When NiRuP (P4/nmm) is calculated with r²SCAN, the average volume per atom is 13 Å^3/atom. When Ni8SnAs2 (P-1) is calculated with r²SCAN, the average volume per atom is 12 Å^3/atom. We ran r2SCAN+U on Cs₃UBr₂Cl₆ (C2/m) and found that its average volume per atom is 41 Å^3/atom. We ran r2SCAN+U on Rb₂GaPuBr₆ (P2₁/c) and found that its average volume per atom is 37 Å^3/atom. We ran r²SCAN on Rh₆IrZn (C2/m) and found that its average volume per atom is 14 Å^3/atom. We ran r²SCAN on HgCdOSe (Pca21) and found that its average volume per atom is 21 Å^3/atom. We ran r²SCAN on YbPdIn₂ (Cmcm) and found that its average volume per atom is 22 Å^3/atom. We ran r2SCAN+U on Ca₂InMoO₆ (C2/m) and found that its average volume per atom is 13 Å^3/atom.